First-principles data

At the MACE-MPA-0 (machine-learned potential) level, HfTiSe4 [P21/m] shows a V/N of 22.2 Å³ per atom.

At the PBE level, an As dopant on an O site (next to 1 Al and 2 Nb) in aluminum niobate [Cmmm] (site fraction 1/16) shows a total magnetic moment per cell of 1 μB and a maximum spin magnetic moment on a single atom of 0.297 μB.

According to PBEsol, the (110) face of rutile zinc fluoride [P42/mnm] (film 6.7 angstroms in thickness) has an ionization potential of 8.38 eV.

According to PBEsol, NbAl [Cmmm] has a length of lattice vector a of 3.999 Å, a b lattice parameter of 12.87 Å and a lattice constant c of 3.831 Å.